Calculated properties

r²SCAN predicts that C$_{5}$ScTa$_{4}$ (#166) has a calculated E$_{g}$ (with SOC) of 0.00 eV.